Calculated properties

crystal & space group & case & functional & antimony-121 chemical isomer shift [mm/s] \\
\hline
BaSbO₃ & Fm3̄m, #225 & - & r2SCAN+rVV10, calibrated & -2.12 \\
Rb₂NaSbCl₆ & Fm3̄m, #225 & - & r2SCAN+rVV10, calibrated & -11.07 \\
SbPSO₇ & P1, #1 & element: Sb & r2SCAN, calibrated & -7.77 \\
Cs2SbBr6 & Fm-3m & - & r2SCAN+rVV10, calibrated & -4.28 \\
antimony tribromide & Cmcm, #63 & - & r2SCAN+rVV10, calibrated & -9.34 \\
Cs3Sb2Br9 & P-3m1 & - & r2SCAN+rVV10, calibrated & -8.65 \\
RbMgSbCl₆ & F4̄3m, #216 & - & r2SCAN+rVV10, calibrated & -10.86 \\